DFT results

SevenNet-l3i5 (machine-learned potential) run on Ni3PdCr2P3 in Amm2, no. 38 finished: shear modulus (Hill average) = 51.33 GPa, Young's modulus (Hill average) = 142.0 GPa, highest zone-centre vibration of the computed cell = 368.1 cm⁻¹, energy of mixing from PdNiP and CrNiP in the P-62m structure = -5.089 meV/atom, Poisson's ratio (Hill average) = 0.383, longitudinal speed of sound in a polycrystal = 5.992 km/s